RuH2(PF3)4/SiH3Cl thermal ALD process for RuSi on Ru/Si-terminated RuSi(110) (CsCl structure), doses: 10 Pa for 2 s then 100 Pa for 10 s, with 5 s purges
functional: a mean-field microkinetic model on r2SCAN+rVV10//rev-vdW-DF2 (worse than guessing on published processes)
remark: this model missed its lab check; growth from the precursor alone may be false; saturation is unsure, as dense layers rebuild the surface; unlimited, CVD-like growth from an endless supply of gas, off the film's composition; the precursor alone deposits more if its residues can form a compound; not yet steady
net areal density of Ru atoms added per cycle at 400 °C: 1.0 atoms/nm²
net areal density of Si atoms added per cycle at 400 °C: 1.5 atoms/nm²